We ran rev-vdW-DF2 on 1,3-dimethylimidazol-2-ylidene adsorbed on TiN(111), with a full layer of O in the places of the next N (coverage 1.08 per nm², intact) (remark: an idealized termination; a bond of the surface opens) and found that its shortest C-Ti bond length between adsorbate and surface is 2.16 Å. We ran r²SCAN+rVV10 on NiCp2 adsorbed on bare anatase TiO2(101) (coverage 0.86 per nm², intact) (remark: the gap nearly closes, so it's sensitive to the cell and method) and found that its shortest C-Ti bond length between adsorbate and surface is 2.72 Å, its largest change in nickel-carbon bond length on adsorption is -0.021 Å and its largest-magnitude change in C-C bond length on adsorption (signed) is 0.011 Å.